Simulation summary

C5 Nb1 Ta2 Ti2 (R3m, #160), +1% (10-10) biaxial strain by revPBE → calculated energy gap 0.0 eV
C2 N2 Nb3 Ta1 (Pmm2, #25) by WC → calculated energy gap 0.0 eV
WSe2, sheet by PBE0@PBE → calculated energy gap 2.7 eV
Ge8SSe7 (Pm), +1.2% uniaxial strain along [010] by HSE06@PBE → calculated energy gap 1.2 eV
Al1 Se2 Te2 V1, 2D sheet by HSEsol → calculated energy gap 0.0 eV
15R-carborundum, +0.75% (0001) biaxial strain by GFN1-xTB (tight binding) → calculated energy gap 2.3 eV [experiment: unstrained SiC (15R, R3m): band gap 3.0 eV (indirect)]
FeI2, sheet, -2% uniaxial strain along a shortest lattice vector by DFT-PBEsol → calculated energy gap 0.0 eV
Cd1 Hg1 Mg2 Te4 (Cm, #8), +2% (010) biaxial strain, out-of-plane dimension fixed by DFT-PBE → calculated energy gap 0.7 eV